DFT results

[HISS] oxygen vacancy with incorporated nitrogen near the interface between amorphous SiO2 and the amorphous InGaZnO4 beneath it, z = 6.3 Å into amorphous InGaZnO4, with z = 0 at interface 2 (remark: one site in one model; includes a wider rearrangement of the stack; an unsure charge correction; its depth differs with its charge; the same calculation in HSE06 missed its lab check): ε(+5/+4) − E_VBM, a-InGaZnO4 = 1.98 eV, ε(+4/+3) − E_VBM, a-InGaZnO4 = 2.46 eV